DFT results

hcp elemental ruthenium by GFN1-xTB (tight binding) => lowest optical phonon at the zone centre (negative if imaginary) 157.7 cm⁻¹
L12 Pd$_3$Fe, (110)-plane biaxial strain: +1.6% by MACE-MPA-0 (machine-learned potential) => volume 15.1 Å³ per atom
Co$_2$Fe$_3$ (Fmmm), (100)-plane biaxial strain: +2% by PBEsol => net magnetic moment 2.15 μB per atom
Mg (Fm-3m) by PBE => elastic constant C44 23.33 GPa, Poisson's ratio (Hill average) 0.317, longitudinal speed of sound in a polycrystal 5.618 km/s, transverse speed of sound in a polycrystal 2.907 km/s, elastic Debye temperature 340.3 K [experiment: Mg (P63/mmc): Poisson's ratio 0.29 (isotropic), longitudinal speed of sound 5.77 km/s (drawn, annealed), transverse speed of sound 3170 m/s; Mg (phase not stated): Debye temperature 403 K (calorimetric, from low-temperature heat capacity fit)]
Ti$_2$NbMoO$_8$ (C2/m), under 4 GPa by PBEsol => computed band gap 0.00 eV
Ni$_2$Co$_4$Mo$_6$B (Fd$\bar{3}$m) by PBE => volume 12.5 Å³ per atom
C2Co7DyGd2 (P63/mmc, hexagonal) by PBE+U => lattice constant a 5.071 Å, lattice constant c 13.99 Å
Hf$_2$LaKO$_6$ (Amm2) by SevenNet-l3i5 (machine-learned potential) (remark: without LO-TO splitting) => highest zone-center phonon frequency 741 cm⁻¹